crystal, space group, functional, result
tetragonal BaRh2SnP, I4mm, DFT-r2SCAN, Rh–P nearest-neighbor distance 2.30 Å; Rh–Sn nearest-neighbor distance 2.64 Å; Ba–P nearest-neighbor distance 3.42 Å
AcGaF6, R-3m, r²SCAN shifted to the HSE06 gap, refractive index at 589 nm (E ⊥ c) 1.55; refractive index along the c axis at 589 nm 1.58
hexagonal BaMn2Ga9, P6/mmm, DFT-r2SCAN, theoretical Eg 0.00 eV
orthorhombic Ta2PtS5, Cmcm, r²SCAN+rVV10, density of states at the Fermi energy including spin-orbit interaction 0.10 per eV per atom; E_coh (SOC) 5.52 eV/atom
orthorhombic ordered Mg0.5Zn0.5Ga, Pnma, DFT-r2SCAN, free-carrier plasma energy without interband screening 5.65 eV; minimum unscreened plasma energy over polarizations 3.99 eV; energy of the lowest-lying plasmon 13.48 eV; Q_LSP (−ε′/ε″) at 633 nm 0.26; solar absorptivity of the opaque material 26 %; fraction of daylight transmitted by a 10-nm-thick film 7 %
rhombohedral TlMoCl6, R-3m, r²SCAN+U+rVV10, average Tl Bader charge 0.82 e; average Mo Bader charge 2.17 e; average Cl Bader charge -0.50 e
monoclinic Rb2Ni2NpS4, C2/m, DFT-r2SCAN, μ_Ni -1.04 Bohr magnetons; μ_Np 3.30 Bohr magnetons
orthorhombic MnCu5Zn6, Immm, DFT-r2SCAN, average volume per atom 12.8 Å3/atom
monoclinic Na2InPuBr8, P2/m, r²SCAN+U, occupation n_4p per Br atom 5.4; centre of gravity of the occupied Br 4p states with respect to the top of the valence band -1.81 eV
rhombohedral K4Y3ThS8, R-3m, r²SCAN+rVV10, formation energy from the elements -2.13 eV/atom
monoclinic CuNb2Te4, C2/m, DFT-r2SCAN, occupation n_5p per Te atom 4.3; normalized first moment of the occupied Te 5p projected density of states about EF -3.30 eV
monoclinic FeCo5Ir6, P2/m, DFT-r2SCAN, occupation n_3d per Fe atom 6.5; normalized first moment of the occupied Fe 3d projected density of states about EF -3.52 eV; occupation n_3d per Co atom 7.6; normalized first moment of the occupied Co 3d projected density of states about EF -2.97 eV; occupation n_5d per Ir atom 8.0; normalized first moment of the occupied Ir 5d projected density of states about EF -3.48 eV